Simulation summary

| compound | space group | case | functional | remark | result |
|---|---|---|---|---|---|
| CuAl2 | I4/mcm | free-standing 1.48 nm diameter [100] nanowire, 72 atoms per repeat, as Al48Cu24, 300 K, current along the wire | RPBE on rescaled r²SCAN geometries | not checked against measurements; partly reconstructed from the ideal cut; the k-mesh may miscount a channel | ballistic conductance G with a rigid -0.2 eV shift of the Fermi level 10.9 G₀; ballistic conductance G with a rigid -0.1 eV shift of the Fermi level 12.6 G₀; ballistic conductance G with a rigid +0.1 eV shift of the Fermi level 11.4 G₀; ballistic conductance G with a rigid +0.2 eV shift of the Fermi level 10.6 G₀ |
| Al | Fm-3m | free-standing 0.46 nm diameter [110] nanowire, 3 atoms per repeat, 300 K, current along the wire | r²SCAN | not checked against measurements | conductance in the ballistic limit 4.07 G₀; area-specific ballistic conductance G_bal/A 1.87 ×10¹⁵ S/m²; area-normalized ballistic conductance relative to bulk 1.36; ratio of electrical conductivity to that of the bulk for a common constant relaxation time 0.732 |
| copper (Cu) | Fm3̄m, #225 | unsupported Ø 0.99 nm nanowire with [111] axial orientation, made, 42 atoms per unit cell, T = 300 K, transport along the wire axis | PBEsol on rescaled r²SCAN geometries | not checked against measurements | ballistic conductance G with a rigid -0.2 eV shift of the Fermi level 9.77 G₀; ballistic conductance G with a rigid -0.1 eV shift of the Fermi level 11.0 G₀; ballistic conductance G with a rigid +0.1 eV shift of the Fermi level 8.06 G₀; ballistic conductance G with a rigid +0.2 eV shift of the Fermi level 10.3 G₀ |
| iridium (Ir) | Fm3̄m, #225 | unsupported Ø 1.24 nm nanowire with [110] axial orientation, made, 23 atoms per unit cell, T = 300 K, transport along the wire axis | PBEsol + non-self-consistent spin-orbit coupling on rescaled r²SCAN geometries | not checked against measurements; functionals differ widely on its moments; its moments gain little, and may vanish with more k-points | conductance in the ballistic limit 22.6 G₀; area-specific ballistic conductance G_bal/A 1.47 ×10¹⁵ S/m²; area-normalized ballistic conductance relative to bulk 0.755; ratio of electrical conductivity to that of the bulk for a common constant relaxation time 0.376 |
| osmium (Os) | P6₃/mmc, #194 | unsupported Ø 0.73 nm nanowire with [0001] axial orientation, made, 13 atoms per unit cell, T = 300 K, transport along the wire axis | PBEsol + non-self-consistent spin-orbit coupling on rescaled r²SCAN geometries | not checked against measurements; functionals differ widely on its moments | conductance in the ballistic limit 6.45 G₀; area-specific ballistic conductance G_bal/A 1.19 ×10¹⁵ S/m²; area-normalized ballistic conductance relative to bulk 0.854; ratio of electrical conductivity to that of the bulk for a common constant relaxation time 0.248 |
| molybdenum phosphide (MoP) | P6̄m2, #187 | unsupported Ø 1.18 nm nanowire with [0001] axial orientation, made, wire stoichiometry Mo₁₂P₁₂, 24 atoms in the 1D unit cell, temperature 300 K, axial current flow | PBEsol on rescaled r²SCAN geometries | not checked against measurements | ballistic conductance G with a rigid -0.2 eV shift of the Fermi level 13.3 G₀; ballistic conductance G with a rigid -0.1 eV shift of the Fermi level 10.1 G₀; ballistic conductance G with a rigid +0.1 eV shift of the Fermi level 9.81 G₀; ballistic conductance G with a rigid +0.2 eV shift of the Fermi level 11.5 G₀ |
| tungsten (W) | Im3̄m, #229 | unsupported Ø 1.04 nm nanowire with [110] axial orientation, made, 24 atoms per unit cell, T = 300 K, transport along the wire axis | RPBE on rescaled r²SCAN geometries | not checked against measurements | conductance in the ballistic limit 7.87 G₀; area-specific ballistic conductance G_bal/A 0.702 ×10¹⁵ S/m²; area-normalized ballistic conductance relative to bulk 0.857; ratio of electrical conductivity to that of the bulk for a common constant relaxation time 0.313; majority-spin fraction of the ballistic conductance 46 % |
| tungsten disilicide (WSi₂) | I4/mmm, #139 | unsupported Ø 0.8 nm nanowire with [100] axial orientation, made, wire stoichiometry W₄Si₈, 12 atoms in the 1D unit cell, temperature 300 K, axial current flow | r²SCAN | not checked against measurements; very sensitive to the Fermi level | conductance in the ballistic limit 2.43 G₀; area-specific ballistic conductance G_bal/A 0.376 ×10¹⁵ S/m²; area-normalized ballistic conductance relative to bulk 2.92; ratio of electrical conductivity to that of the bulk for a common constant relaxation time 1.38 |
| Pt | Fm-3m | free-standing 1.01 nm diameter [100] nanowire, 21 atoms per repeat, 300 K, current along the wire | GGA-PBEsol | not checked against measurements | conductance in the ballistic limit 12.6 G₀; area-specific ballistic conductance G_bal/A 1.21 ×10¹⁵ S/m²; area-normalized ballistic conductance relative to bulk 0.555; ratio of electrical conductivity to that of the bulk for a common constant relaxation time 0.303 |
| titanium nitride (TiN) | Fm3̄m, #225 | unsupported Ø 0.96 nm nanowire with [100] axial orientation, made, wire stoichiometry Ti₁₆N₁₆, 32 atoms in the 1D unit cell, temperature 300 K, axial current flow | r²SCAN | not checked against measurements; magnetic here, unlike the bulk, perhaps spuriously; its moments gain little, and may vanish with more k-points | conductance in the ballistic limit 9.21 G₀; area-specific ballistic conductance G_bal/A 0.995 ×10¹⁵ S/m²; area-normalized ballistic conductance relative to bulk 0.884; ratio of electrical conductivity to that of the bulk for a common constant relaxation time 0.724; majority-spin fraction of the ballistic conductance 50 % |
| ruthenium (Ru) | P6₃/mmc, #194 | unsupported Ø 0.8 nm nanowire with [0001] axial orientation, made, 16 atoms per unit cell, T = 300 K, transport along the wire axis | RPBE on rescaled r²SCAN geometries | not checked against measurements | ballistic conductance G with a rigid -0.2 eV shift of the Fermi level 6.76 G₀; ballistic conductance G with a rigid -0.1 eV shift of the Fermi level 6.50 G₀; ballistic conductance G with a rigid +0.1 eV shift of the Fermi level 3.98 G₀; ballistic conductance G with a rigid +0.2 eV shift of the Fermi level 5.29 G₀ |
| cobalt aluminide (CoAl) | Pm3̄m, #221 | unsupported Ø 0.78 nm nanowire with [100] axial orientation, made, wire stoichiometry Al₆Co₆, 12 atoms in the 1D unit cell, temperature 300 K, axial current flow | RPBE on rescaled PBEsol geometries | not checked against measurements | conductance in the ballistic limit 6.93 G₀; area-specific ballistic conductance G_bal/A 1.08 ×10¹⁵ S/m²; area-normalized ballistic conductance relative to bulk 2.32; ratio of electrical conductivity to that of the bulk for a common constant relaxation time 1.80 |
| ruthenium aluminide (RuAl) | Pm3̄m, #221 | unsupported Ø 0.48 nm nanowire with [100] axial orientation, made, wire stoichiometry Al₂Ru₂, 4 atoms in the 1D unit cell, temperature 300 K, axial current flow | r²SCAN | not checked against measurements; a lower magnetic state may have been missed | ballistic conductance G with a rigid -0.2 eV shift of the Fermi level 4.43 G₀; ballistic conductance G with a rigid -0.1 eV shift of the Fermi level 4.01 G₀; ballistic conductance G with a rigid +0.1 eV shift of the Fermi level 3.17 G₀; ballistic conductance G with a rigid +0.2 eV shift of the Fermi level 2.97 G₀ |
| Ru₂Si | Pnma, #62 | unsupported Ø 0.43 nm nanowire with [100] axial orientation, made, wire stoichiometry Ru₄Si₂, 6 atoms in the 1D unit cell, temperature 300 K, axial current flow | PBEsol on rescaled r²SCAN geometries | not checked against measurements | ballistic conductance G with a rigid -0.2 eV shift of the Fermi level 2.98 G₀; ballistic conductance G with a rigid -0.1 eV shift of the Fermi level 1.67 G₀; ballistic conductance G with a rigid +0.1 eV shift of the Fermi level 1.52 G₀; ballistic conductance G with a rigid +0.2 eV shift of the Fermi level 1.63 G₀ |
| Ta | Im-3m | free-standing 0.98 nm diameter [111] nanowire, 12 atoms per repeat, 300 K, current along the wire | r²SCAN | not checked against measurements; magnetic here, unlike the bulk, perhaps spuriously; functionals differ widely on its moments | conductance in the ballistic limit 9.27 G₀; area-specific ballistic conductance G_bal/A 0.947 ×10¹⁵ S/m²; area-normalized ballistic conductance relative to bulk 0.555; ratio of electrical conductivity to that of the bulk for a common constant relaxation time 0.425; majority-spin fraction of the ballistic conductance 38 % |
| niobium (Nb) | Im3̄m, #229 | unsupported Ø 1.06 nm nanowire with [100] axial orientation, made, 16 atoms per unit cell, T = 300 K, transport along the wire axis | PBEsol on rescaled r²SCAN geometries | not checked against measurements; the k-mesh may miscount a channel; run without spin, though it may be magnetic | ballistic conductance G with a rigid -0.2 eV shift of the Fermi level 11.3 G₀; ballistic conductance G with a rigid -0.1 eV shift of the Fermi level 11.1 G₀; ballistic conductance G with a rigid +0.1 eV shift of the Fermi level 13.1 G₀; ballistic conductance G with a rigid +0.2 eV shift of the Fermi level 18.0 G₀ |